First-principles data

clean Mo(110), surface Mo atom (bonded to 10 Mo, and to Cl and Mo of the adsorbate; 0.1 Å above the adsorbate-free surface's top heavy atom) beside the adsorbed product of the step MoO2Cl* → MoO2* + Cl* (earlier: MoO2Cl2 dissociates at its bond to Cl), coverage 0.89 per nm² by PBEsol ΔSCF on r2SCAN+rVV10 geometries (remark: its lab check passed, but had no case like this; the product may have lower forms) => BE(Mo 3d5/2) relative to the Fermi edge with single-line experimental calibration 227.84 eV, Mo 3d5/2 BE shift from the substrate signal -0.06 eV
parallel bilayer BN on the sliding pathway with initial state Ab Bc and final state Ab Ca, at +2% biaxial strain, sites lettered from the bottom, anions in capitals by optB86b-vdW (remark: the same calculation in r2SCAN+rVV10 missed its lab check; sensitive to the choice of valence shells) => shear domain wall width (Frenkel-Kontorova model) 6.50 nm